crystal	symmetry	theory	result
CsRbHBr3	Cmcm	r²SCAN + SOC	valence spin splitting 0.00 meV; valence spin splitting coefficient α 0.00 eV Å; conduction spin splitting 0.00 meV; conduction spin splitting coefficient α 0.00 eV Å
monoclinic TlAsS2	No. 14	r²SCAN + SOC	valence spin splitting 0.00 meV; valence spin splitting coefficient α 0.00 eV Å; conduction spin splitting 0.00 meV; conduction spin splitting coefficient α 0.00 eV Å
tetragonal Li6ZnO4	No. 137	r²SCAN + SOC	valence spin splitting 0.00 meV; valence spin splitting coefficient α 0.00 eV Å; conduction spin splitting 0.00 meV; conduction spin splitting coefficient α 0.00 eV Å
rhombohedral BiCdO3	No. 146	r²SCAN + SOC	valence spin splitting 4 meV; conduction spin splitting 9 meV; conduction spin splitting coefficient α 0.10 eV Å
monoclinic SrBiCuS3	No. 11	r²SCAN + SOC	valence spin splitting 0.00 meV; valence spin splitting coefficient α 0.00 eV Å; conduction spin splitting 0.00 meV; conduction spin splitting coefficient α 0.00 eV Å
monoclinic BeP2	No. 14	r²SCAN + SOC	valence spin splitting 0.00 meV; valence spin splitting coefficient α 0.00 eV Å; conduction spin splitting 0.00 meV; conduction spin splitting coefficient α 0.00 eV Å
tetragonal YAsOSe2	No. 129	r²SCAN + SOC	valence spin splitting 0.00 meV; valence spin splitting coefficient α 0.00 eV Å; conduction spin splitting 0.00 meV; conduction spin splitting coefficient α 0.00 eV Å
orthorhombic CaY2Se4	No. 62	r²SCAN + SOC	valence spin splitting 0.00 meV; valence spin splitting coefficient α 0.00 eV Å; conduction spin splitting 0.00 meV; conduction spin splitting coefficient α 0.00 eV Å
monoclinic Ca4BiSbI2	No. 10	r²SCAN + SOC	valence spin splitting 0.00 meV; valence spin splitting coefficient α 0.00 eV Å; conduction spin splitting 0.00 meV; conduction spin splitting coefficient α 0.00 eV Å
tetragonal C6H10AuCl	No. 76	r²SCAN + SOC	valence spin splitting 10 meV; valence spin splitting coefficient α 0.06 eV Å; conduction spin splitting 35 meV; conduction spin splitting coefficient α 0.18 eV Å
orthorhombic Cs2NiP2	No. 63	r²SCAN + SOC	valence spin splitting 0.00 meV; valence spin splitting coefficient α 0.00 eV Å; conduction spin splitting 0.00 meV; conduction spin splitting coefficient α 0.00 eV Å
hexagonal Ba2CuZn2P3	No. 194	r²SCAN + SOC	valence spin splitting 0.00 meV; valence spin splitting coefficient α 0.00 eV Å; conduction spin splitting 0.00 meV; conduction spin splitting coefficient α 0.00 eV Å